Calculated properties

r²SCAN predicts that an aluminum–hydrogen defect pair (Al_Zn–Hᵢ) in zinc telluride [F4̄3m] (charge 0, C3v symmetry, atom: the defect's Al, with 1 H and 4 Te as neighbours) has a largest eigenvalue of the on-site force-constant matrix (all other atoms held fixed) of 11.1 eV/Å², an on-site force constant along the intermediate principal axis (all other atoms fixed) of 9.15 eV/Å² and an on-site force constant along the softest direction (all other atoms fixed) of 9.14 eV/Å². r²SCAN predicts that a fluorine–tin defect pair (FO–SnSi) in α-quartz silicon(IV) oxide (charge 0, C1 symmetry, atom: the defect's F, with 1 Si as neighbours) has a largest eigenvalue of the on-site force-constant matrix (all other atoms held fixed) of 36.2 eV/Å², an on-site force constant along the intermediate principal axis (all other atoms fixed) of 4.32 eV/Å² and an on-site force constant along the softest direction (all other atoms fixed) of 3.49 eV/Å². r²SCAN predicts that a hydrogen–hydrogen defect pair (Hᵢ–Hᵢ) in zinc-blende ZnSe [F4̄3m] (charge 0, D2d symmetry, atom: one of the defect's two H, with 1 H as neighbours) has a largest eigenvalue of the on-site force-constant matrix (all other atoms held fixed) of 34.0 eV/Å², an on-site force constant along the intermediate principal axis (all other atoms fixed) of 1.32 eV/Å², an on-site force constant along the softest direction (all other atoms fixed) of 0.44 eV/Å² and a harmonic zero-point energy difference (H minus D) of 57 meV. r²SCAN gives a magnesium–phosphorus defect pair (MgSi–PSi) in 4H-carborundum (4H polytype, charge +1, C1 symmetry, atom: the defect's P, with 4 C as neighbours) a largest eigenvalue of the on-site force-constant matrix (all other atoms held fixed) of 35.8 eV/Å², an on-site force constant along the intermediate principal axis (all other atoms fixed) of 29.5 eV/Å² and an on-site force constant along the softest direction (all other atoms fixed) of 28.8 eV/Å². r²SCAN predicts that a sulfur–oxygen defect pair (S_Ge–Oᵢ) in germanium-I (at the measured lattice, charge +2, Cs symmetry, atom: the defect's S, with 4 Ge and 1 O as neighbours) has a largest eigenvalue of the on-site force-constant matrix (all other atoms held fixed) of 9.96 eV/Å², an on-site force constant along the intermediate principal axis (all other atoms fixed) of 5.45 eV/Å² and an on-site force constant along the softest direction (all other atoms fixed) of 4.88 eV/Å². r²SCAN predicts that an oxygen interstitial (Oᵢ) in magnesium monoxide [Fm3̄m] (charge +1, C2h symmetry, atom: the defect's O, with 1 O and 3 Mg as neighbours) has a largest eigenvalue of the on-site force-constant matrix (all other atoms held fixed) of 38.5 eV/Å², an on-site force constant along the intermediate principal axis (all other atoms fixed) of 13.1 eV/Å² and an on-site force constant along the softest direction (all other atoms fixed) of 8.67 eV/Å². r²SCAN predicts that a rhenium–hydrogen defect pair (Re_W–Hᵢ) in 2H-tungsten(IV) selenide (2H polytype, at the measured lattice, charge +1, C2v symmetry, atom: the defect's H, with 2 W and 1 Re as neighbours) has a largest eigenvalue of the on-site force-constant matrix (all other atoms held fixed) of 7.55 eV/Å², an on-site force constant along the intermediate principal axis (all other atoms fixed) of 4.76 eV/Å², an on-site force constant along the softest direction (all other atoms fixed) of 2.65 eV/Å² and a harmonic zero-point energy difference (H minus D) of 62 meV. r²SCAN predicts that a carbon–nitrogen defect pair (CB–NB) in h-boron nitride [P6₃/mmc] (at the measured lattice, charge 0, C1 symmetry, atom: the defect's N, with 2 N as neighbours) has a largest eigenvalue of the on-site force-constant matrix (all other atoms held fixed) of 31.8 eV/Å², an on-site force constant along the intermediate principal axis (all other atoms fixed) of 30.2 eV/Å² and an on-site force constant along the softest direction (all other atoms fixed) of 10.4 eV/Å². r²SCAN predicts that a boron–hydrogen defect pair (B_In–Hᵢ) in zinc-blende indium monophosphide (charge -1, C3v symmetry, atom: the defect's H, with 1 B as neighbours) (remark: the defect has a further local mode, which wasn't calculated) has a largest eigenvalue of the on-site force-constant matrix (all other atoms held fixed) of 19.8 eV/Å², an on-site force constant along the intermediate principal axis (all other atoms fixed) of 3.61 eV/Å², an on-site force constant along the softest direction (all other atoms fixed) of 3.61 eV/Å² and a harmonic zero-point energy difference (H minus D) of 76 meV. r²SCAN predicts that a sulfur–fluorine defect pair (S_Si–Fᵢ) in diamond cubic elemental silicon [Fd3̄m] (charge 0, C1 but nearly Cs symmetry, atom: the defect's S, with 3 Si and 1 F as neighbours) (remark: a nearby empty level may soften the modes too much) has a largest eigenvalue of the on-site force-constant matrix (all other atoms held fixed) of 8.85 eV/Å², an on-site force constant along the intermediate principal axis (all other atoms fixed) of 8.40 eV/Å² and an on-site force constant along the softest direction (all other atoms fixed) of 7.31 eV/Å². r²SCAN gives Si on C's site next to interstitial C in C [Fd-3m] (charge +1, C1 but nearly Cs symmetry, atom: the defect's C, with 3 C as neighbours) a largest eigenvalue of the on-site force-constant matrix (all other atoms held fixed) of 93.1 eV/Å², an on-site force constant along the intermediate principal axis (all other atoms fixed) of 69.0 eV/Å² and an on-site force constant along the softest direction (all other atoms fixed) of 24.4 eV/Å². r²SCAN gives a silicon–oxygen defect pair (Si_Al–Oᵢ) in alpha-aluminium oxide (charge +1, C1 symmetry, atom: the defect's Si, with 6 O as neighbours) a largest eigenvalue of the on-site force-constant matrix (all other atoms held fixed) of 56.8 eV/Å², an on-site force constant along the intermediate principal axis (all other atoms fixed) of 23.8 eV/Å² and an on-site force constant along the softest direction (all other atoms fixed) of 23.1 eV/Å².